First-principles data

Calculations on CsLiBi$_{2}$O$_{6}$ [R32, no. 155] with GGA-PBE (remark: doubtful: it includes the strain energy of another functional's geometry) yield an E$_{f}$ of -0.92 eV per atom.
Calculations on Pt$_{3}$NiSi$_{4}$ [Pm, no. 6] with GGA-PBEsol yield a density of electronic states g(E) within roughly 0.2 eV on either side of the Fermi level of 0.278 states/eV per atom.